one adsorbed Cu atom on the bare (10-10) surface of GaN by transition-state theory on rev-vdW-DF2 with r2SCAN+rVV10's prefactor (remark: the same calculation in r2SCAN+rVV10 missed its lab check on barriers) => rate per path of hopping in the second easiest direction (25 °C) 8.8e-05 s⁻¹, rate per path of hopping in the second easiest direction (100 °C) 0.25 s⁻¹, rate per path of hopping in the second easiest direction (250 °C) 2200 s⁻¹, rate per path of hopping in the second easiest direction (400 °C) 330000 s⁻¹
one adsorbed W atom on an Ru(10-10) substrate by transition-state theory on RPBE with PBEsol's prefactor (remark: the same calculation in r2SCAN+rVV10 missed its lab check on barriers; the program warned about an electronic state; the slab's magnetism may be an artefact) => rate per path of hopping in the second easiest direction (25 °C) 7.5e-09 s⁻¹, rate per path of hopping in the second easiest direction (100 °C) 8.9e-05 s⁻¹, rate per path of hopping in the second easiest direction (250 °C) 3.9 s⁻¹, rate per path of hopping in the second easiest direction (400 °C) 1400 s⁻¹
single Rh_ad on Mo(110) + 0.5 ML O (2×1 adlayer in 3-fold hollows) by transition-state theory on RPBE with r2SCAN+rVV10's prefactor (remark: the same calculation in r2SCAN+rVV10 missed its lab check on barriers; the adatom is metastable, as it's lower once it enters or rearranges the surface; the prefactor is assumed, and may be tenfold off) => rate per path of hopping in the second easiest direction (25 °C) 5.9e-10 s⁻¹, rate per path of hopping in the second easiest direction (100 °C) 1.3e-05 s⁻¹, rate per path of hopping in the second easiest direction (250 °C) 1.2 s⁻¹, rate per path of hopping in the second easiest direction (400 °C) 690 s⁻¹
one adsorbed C atom on an W(100) substrate by transition-state theory on RPBE with r2SCAN+rVV10's prefactor (remark: the same calculation in r2SCAN+rVV10 missed its lab check on barriers) => rate per path of hopping in the second easiest direction (25 °C) 1.4e-16 s⁻¹, rate per path of hopping in the second easiest direction (100 °C) 8.5e-11 s⁻¹, rate per path of hopping in the second easiest direction (250 °C) 0.00034 s⁻¹, rate per path of hopping in the second easiest direction (400 °C) 1.5 s⁻¹
one adsorbed W atom on an Cu(110) substrate by transition-state theory on PBEsol with r2SCAN+rVV10's prefactor (remark: the same calculation in r2SCAN+rVV10 missed its lab check on barriers; the adatom is metastable, as it's lower once it enters or rearranges the surface; functionals disagree on its spin) => rate per path of hopping in the second easiest direction (25 °C) 2.3e-25 s⁻¹, rate per path of hopping in the second easiest direction (100 °C) 6.7e-18 s⁻¹, rate per path of hopping in the second easiest direction (250 °C) 2.2e-09 s⁻¹, rate per path of hopping in the second easiest direction (400 °C) 0.00011 s⁻¹
a single Ir adatom on bare AlN(10-10) by transition-state theory on HSE06//r2SCAN+rVV10 with r2SCAN+rVV10's prefactor (remark: the same calculation in r2SCAN+rVV10 missed its lab check on barriers; assumes that the spin changes freely along the path) => rate per path of hopping in the second easiest direction (25 °C) 7.6e-15 s⁻¹, rate per path of hopping in the second easiest direction (100 °C) 1.8e-09 s⁻¹, rate per path of hopping in the second easiest direction (250 °C) 0.0024 s⁻¹, rate per path of hopping in the second easiest direction (400 °C) 5.9 s⁻¹
a single Pd adatom on bare Si(100), with buckled dimers (p(2×2)) by transition-state theory on HSE06//r2SCAN+rVV10 with r2SCAN+rVV10's prefactor (remark: the same calculation in r2SCAN+rVV10 missed its lab check on barriers) => rate per path of hopping in the second easiest direction (25 °C) 22000 s⁻¹, rate per path of hopping in the second easiest direction (100 °C) 840000 s⁻¹, rate per path of hopping in the second easiest direction (250 °C) 5.4e+07 s⁻¹, rate per path of hopping in the second easiest direction (400 °C) 5.4e+08 s⁻¹